Calculated properties

Formula  Space group  System  Method  Remark  Result
the aqueous cleavage of the Si-O bond of Si(OH)3-OAs(OH)2 (a cluster model of arsenic-doped oxide) by H3PO4 with H3O⁺  -  3 further explicit waters, etchant at 1 mol/L, its parts already together, associative path  PBE0-D3(BJ)/SMD//B3LYP-D4  this method missed its lab check  Gibbs energy of the first transition state relative to the separated reactants (Si-O forms and H transfer, 25 °C) 44.9 kJ/mol; Gibbs energy of the intermediate relative to the separated reactants (adduct, 25 °C) 31.8 kJ/mol; Gibbs energy of the second transition state relative to the separated reactants (Si-O breaks and 2 H transfers, 25 °C) 52.3 kJ/mol; Gibbs energy of the product complex relative to the separated reactants (25 °C) 2.1 kJ/mol
Si on Al's site near the interface of amorphous Al2O3 on amorphous SiO2  -  1.0 Å into the amorphous Al2O3 from interface 2, at a site bonded to 4 O, Fermi level at the VBM of amorphous Al2O3, against Si and fcc Al  HSE06  one site in one model; a hybrid's energy for a metal is a doubtful reference; not checked against measurements  formation energy (charge +1) -2.14 eV; formation energy (charge 0) 3.70 eV; formation energy (charge -1) 8.81 eV
reaction Al(N(CH3)2)* → Al* + N(CH3)2* on Al-terminated D023-ZrAl3(110)  -  -  optB88-vdW//rev-vdW-DF2  this method puts whole depositions too far uphill  reaction energy (each species adsorbed separately) -0.57 eV
zinc-blende GaAs  F-43m  B on Ga's site next to Cu on Ga's site, charge 0  r²SCAN  the ground state's spin is unsure  Bader charge of As (one atom 3.9 Å from the defect's centre) -0.53 e; Bader charge of As (one atom 4.2 Å from the defect's centre) -0.58 e; Bader charge of Ga (mean over 2 atoms 4.5 Å from the defect's centre) 0.65 e; Bader charge of Ga (one atom 5.1 Å from the defect's centre) 0.66 e; Bader charge of Ga (one atom 5.2 Å from the defect's centre) 0.66 e; Bader charge of Ga (mean over 2 atoms 5.3 Å from the defect's centre) 0.66 e
cubic Sc2O3  Ia-3  Mg on Sc's site next to N on O's site, charge +1, C1 symmetry  RPBE at r2SCAN's lattice  -  bond length N-O (at the defect) 1.411 Å; mean distance from Mg to 4 O neighbours (for the defect's Mg) 2.052 Å
GaN  -  Cd_{Ga}–Ga_{i} complex, q = 0  r²SCAN  such values missed their lab check  initial-state N 1s binding-energy shift from the perfect crystal (mean over 2 atoms 1.7 Å from the defect's centre) 0.29 eV; initial-state N 1s binding-energy shift from the perfect crystal (one atom 2.7 Å from the defect's centre) -0.42 eV; initial-state N 1s binding-energy shift from the perfect crystal (one atom 2.9 Å from the defect's centre) 0.20 eV; initial-state N 1s binding-energy shift from the perfect crystal (one atom 3.0 Å from the defect's centre) -0.39 eV; initial-state N 1s binding-energy shift from the perfect crystal (one atom 3.1 Å from the defect's centre) -0.48 eV; initial-state N 1s binding-energy shift from the perfect crystal (mean over 2 atoms 3.8 Å from the defect's centre) -0.33 eV
HfO2 in non-crystalline form  -  one triplet O2 molecule, at one cell's bottleneck, in a ring of 4 Hf and 4 O atoms, centred 1.73 Å from the nearest atom of the undisturbed glass, closest contact O to O 2.17 Å  r2SCAN+rVV10  a learned potential made the glass; bonds of the glass change; the search can miss sites where the gas takes an electron or reacts; for the intact gas, which may also react with the glass; the gas is partly an ion, which semilocal DFT favours; some of the gas's spin passes to the glass; a lower path may be missing; the top is approximate, as no saddle converged  length of the hop over the barrier 1.9 Å; largest net move of an atom of the glass in the hop over the barrier 0.3 Å; barrier of that single hop from its shallower side (at coarser settings) 0.22 eV; barrier of that single hop from its deeper side (at coarser settings) 1.16 eV
alpha-cristobalite SiO2 (101) surface carrying 4.9 × 10¹⁴ single silanols/cm²  -  band of the antisymmetric C-H stretch of CH3 bonded to C (mixed with the C-H stretch of CH2 bonded to C and N; 13 modes per cell) at the reacting site after the step O-H* + Hf(NEt2)4 → O-Hf(NEt2)3* + HNEt2, slab model with a cell area of 1.6 nm²  rev-vdW-DF2  such values missed their lab check in r2SCAN+rVV10; the product may have lower forms  harmonic wavenumber (intensity-weighted mean) 3009 cm-1
reaction chd* → cyclo[CH2CHCHCHCHCH]* + H* on Ru(0001) precovered with 1.9 (Cp) per nm²  -  1.59 nm² cell, chd: 1,3-cyclohexadiene  harmonic transition-state theory on optB88-vdW//rev-vdW-DF2  the same calculation in rev-vdW-DF2 missed its lab check on clean surfaces' barriers; may be too fast, as any rise to the separated fragments isn't counted  log10 of the forward rate constant in s⁻¹ (200 °C) 12.1; log10 of the forward rate constant in s⁻¹ (300 °C) 12.3; log10 of the forward rate constant in s⁻¹ (400 °C) 12.4
single Ti adatom at a close-packed step on vicinal Ni(100)  -  -  transition-state theory on RPBE  the same calculation in r2SCAN+rVV10 missed its lab check on barriers  rate per path of descending the step by a hop (25 °C) 3.8e-08 s⁻¹; rate per path of descending the step by a hop (100 °C) 0.00037 s⁻¹; rate per path of descending the step by a hop (250 °C) 13 s⁻¹; rate per path of descending the step by a hop (400 °C) 4400 s⁻¹
hydroxylated wurtzite ZnO(0001), with 5.6 bridging OH per nm²  -  Cl atom (in Cl2Ga; bonded to Ga, and to Zn of the surface) of the adsorbed product of the step O-H* + GaCl3 → O-GaCl2* + HCl, coverage 0.92 per nm²  r2SCAN+rVV10  the slab has an unscreened polarization field; the product may have lower forms  bond length Cl-Ga 2.29 Å; bond length Cl-Zn (to the surface) 2.47 Å; height above the adsorbate-free surface's top heavy atom 1.0 Å
gaseous GaCl  -  name: gallium monochloride  binary-encounter-Bethe (BEB) theory on G0W0 levels//ωB97X-D3(BJ)  not checked against measurements  electron energy at the peak of the ionization cross section 66 eV
bare β-Si3N4(0001)  -  Sn atom (bonded to 4 N, and to N of the surface) of intact adsorbed Sn(NMe2)4, coverage 0.67 per nm²  HSE06 ΔSCF on r2SCAN+rVV10 geometries  not checked against measurements; the surface is metastable, as it has a lower form; less sure, as electrons probably drifted into a level that the hole pulls down  core-level Sn 3d5/2 binding-energy shift (relative to Sn bonded to 4 N in gaseous Sn(NMe2)4) 1.28 eV
F-terminated Si(100)-(2×1) (one F per dimer atom)  -  Zr atom (bonded to 4 Cl, and to 2 F of the surface) of intact adsorbed ZrCl4, surface coverage 0.85 nm⁻²  r2SCAN+rVV10  at best metastable, as a reacted form is lower  shortest bond length Zr-Cl 2.32 Å; longest bond length Zr-Cl 2.36 Å; shortest bond length Zr-F (to the surface) 2.65 Å; longest bond length Zr-F (to the surface) 2.68 Å; height above the adsorbate-free surface's top heavy atom 1.5 Å
bare Cu(111) surface  -  C atom (bonded to H and 2 C; one of 3 alike) of intact adsorbed pyridine, surface coverage 1.14 nm⁻²  PBEsol ΔSCF on r2SCAN+rVV10 geometries  not checked against measurements; a charge-transfer final state, so the main line may lie higher  core-level C 1s binding-energy shift (relative to C bonded to H and 2 C in gaseous pyridine, a mean over 3 such atoms, after adding the adsorbate-free surface's work function) -0.95 eV
the reaction Al(EtCp)Cl2* → Al(EtCp)Cl* + Cl* on Al/Ru-terminated RuAl(110)  -  -  rev-vdW-DF2  this method missed its lab check; an adsorbate's ring lies on the surface, and has nearly left its metal  activation barrier from the adsorbed reactant 0.41 eV
amorphous InGaZnO_x (In/Ga/Zn molar ratio 5/1/3)  -  In atom (bonded to 5 O and 1 H; to 5 O without the defect; 2.31 Å from the defect) at an O vacancy with one H 3.7 Å away (charge +1; as H on metal; the missing O was bonded to 3 In and 1 Zn; the metals nearest to the vacant site are Zn at 1.6 Å, In at 2.1 Å, In at 2.6 Å, Zn at 3.0 Å and In at 3.0 Å)  r²SCAN  such values missed their lab check, which had only other elements; a learned potential made the glass  quadrupole coupling C_Q of ¹¹⁵In 309 MHz; field-gradient asymmetry η 0.34
Sr-W co-doped m-ZrO2 (P21/c), 6.25 cat% Sr and 6.25 cat% W  -  zero pressure, one Zr28Sr2W2O64 SQS  r²SCAN  -  mean static permittivity (at fixed strain) 22.7; lowest principal static permittivity (at fixed strain) 18.1; middle principal static permittivity (at fixed strain) 23.9; highest principal static permittivity (at fixed strain) 26.1
AlN  -  Ca_{Al}–Y_{Al} complex, charge +1, spin 1, about Cs symmetry, nucleus: Al with 4 N at 1.85 to 1.95 Å, 1.95 Å from the atom with the most spin, mean of 2 alike  PBEsol on HSE06 geometries  the isotropic part lacks core polarization  isotropic ²⁷Al hyperfine coupling a -7.45 MHz; axial ²⁷Al hyperfine coupling b (A∥ = a + 2b) 0.33 MHz
splitting of Ni(CH2CHCH2)2* into Ni(CH2CHCH2)* and CH2CHCH2* on the silicon-terminated (111) face of NiSi2 already carrying 15.6 adsorbed nickel atoms per square nanometer  -  periodic surface cell of 1.15 square nanometres  rev-vdW-DF2  this method puts whole depositions too far uphill; an adsorbed state may be short-lived  reaction energy (each species adsorbed separately) -0.14 eV
bare monoclinic ZrO2(-111)  -  N atom (bonded to 2 H and N, and to Zr of the surface; donating an H bond to O) of intact adsorbed N2H4, coverage 0.75 per nm²  PBEsol ΔSCF on r2SCAN+rVV10 geometries  its lab check passed, but had no case like this  core-level N 1s binding energy (from the vacuum level of the adsorbate-free surface, calibrated to one measured line) 406.25 eV
h-BN  -  Mg_{B} defect, μ_tot(q = +1) = 2 μB, μ_tot(q = 0) = 1 μB  HISS  it has rearranged away from the named sites  mass-weighted displacement ΔQ between the charge states (+1/0) 1.34 amu^½ Å; largest displacement of an atom between the charge states (+1/0) 0.13 Å
neodymium-doped ZrO2 in the polar Pca2_1 phase, Nd on 6.25% of cation sites with compensating V_O on 1.56% of O sites  -  epitaxially strained to the (111) plane of the polar phase at +2% biaxial strain, in its own lowest-energy orientation, single Zr30Nd2O63 SQS  PBEsol  not checked against measurements  shortest edge of the pseudocubic cell 5.117 Å; middle edge of the pseudocubic cell 5.140 Å; longest edge of the pseudocubic cell 5.317 Å
wurtzite AlN(0001) film sandwiched between two Ag(001) electrodes under short-circuit boundary conditions  -  8 cation layers thick, fcc Ag strained to match the film, abrupt interfaces, single domain  RPBE on r2SCAN+rVV10 geometries  the same calculation in HSE06 missed its lab check; the electrode is strained by up to 7.0%; an electrode reconstructed  electron barrier (interface that the polarization points away from) 3.51 eV; electron barrier (interface that the polarization points toward) 2.11 eV; hole barrier (interface that the polarization points away from) 0.79 eV; hole barrier (interface that the polarization points toward) 2.19 eV
amorphous InGaZnO_x (In/Ga/Zn molar ratio 1/2/1)  -  O atom (neighbours Ga at 1.84 Å (which has 4 O), Ga at 1.90 Å (5 O), In at 2.39 Å (5 O)), pristine, quenched model 6, 1 eV broadening, energies calibrated against the measured ZnO peak  LAK with a full core hole on r2SCAN geometries  not checked against measurements; a learned potential made the glass  peak cross-section of the O K-edge absorption (1st of 2 peaks) 1.06 Mb; peak cross-section of the O K-edge absorption (2nd of 2 peaks) 0.41 Mb
the gas-phase protolysis Hf(CH3O)3I + HI → Hf(CH3O)2I2 + CH3OH  -  -  CCSD(T)//ωB97X-D3(BJ)  the same calculation in ωB97M-V missed its lab check on transition metals' reaction enthalpies  reaction enthalpy at 298 K -9.5 kJ/mol
O interstitial near the amorphous HfO2/amorphous In2O3 interface  -  1.7 Å into the amorphous HfO2 from interface 2, bonded to 2 In + 1 O at charge +2, bonded to 2 Hf + 1 In at charge -2  HSE06  one site in one model; includes a wider rearrangement of the stack; the defect moves or rebonds away from this site; not converged with the cell's size; this method missed its lab check  effective correlation energy U (charge -1) -0.99 eV
gas-phase dissociative ionization e⁻ + Ti(C5Me5)H3 → TiH3 + C5Me5⁺ + 2 e⁻  -  -  PBE0-D3(BJ)//ωB97X-D3(BJ)  not checked against measurements  thermochemical threshold energy at 0 K 10.53 eV
cubic O3SrTi  -  Au_{i} defect  DD-RSH-CAM  a lower state may be missing; spin-orbit coupling matters here, and is left out; less sure for a partly filled d or f shell; this method missed its lab check  transition level above valence band (+3/+1) 2.60 eV; transition level below conduction band (+3/+1) 1.67 eV
bare Co(0001)  -  ordered monolayer of the phosphonic acid C6H6F9O3P (R-PO(OH)2 → RPO3H* + ½ H2, R = 1H,1H,2H,2H-perfluorohexyl), 3.81 molecules per nm², 2 per cell  BEEF-vdW on rev-vdW-DF2 geometries  not checked against measurements  reaction energy per molecule (from the uncoated surface and the gas, negative if favourable) -1.67 eV; work function of the uncoated surface 5.14 eV
interstitial H in amorphous In-Y-O with an In/Y atomic ratio of 5/1  -  mean across sites  HSE06 (relaxed in HSE06)  a learned potential made the glass; not checked against measurements; the RPA puts such levels lower in energy  transition level below conduction band (+1/-1, counting only the hydride at -1) -0.88 eV
CdTe  -  Pb_{Cd} defect, μ_tot(q = +1) = 1 μB, μ_tot(q = 0) = 0 μB  DD-r2SCAN  -  transition level above valence band (+1/0) 0.56 eV; transition level below conduction band (+1/0) 1.24 eV